First-principles data

We ran r2SCAN on NaTl-type LiCd (Fd-3m) and found that its density of states within about 0.2 eV of the Fermi level is 0.314 states/eV per atom and its mean Fermi velocity is 10.86 10⁵ m/s.
We ran LAK on CuGeO2 (P4/nmm) and found that its density of states within about 0.2 eV of the Fermi level is 0.255 states/eV per atom.
We ran PBE on BiMnO3 (R3m) (-2% biaxial strain in the (11-20) plane) and found that its density of states within about 0.2 eV of the Fermi level is 0.130 states/eV per atom, its spin polarisation near the Fermi level is 99.13 %, its largest spin moment on one atom is 3.664 μB, its energy relative to the unstrained cell is 6.294 meV/atom and its mean in-plane stress, positive in tension is -3.731 GPa. When unstrained BiMnO3 (monoclinic perovskite, C2) is measured, the ordered moment is 3.2 μB (for Mn, 20 K, neutron powder diffraction).
When ordered Cd0.5Hg0.5O (P4/mmm) is calculated with PBE+D3(BJ), the density of states within about 0.2 eV of the Fermi level is 0.169 states/eV per atom and the mean Fermi velocity is 3.534 10⁵ m/s.